MACE-MPA-0 (machine-learned potential) gives InSbNb2O8 (space group C2) (remark: doubtful: the cell and its end members may not have kept one structure) a mixing energy relative to InNbO4 and SbNbO4 in the C2/c structure of 12.41 meV/atom.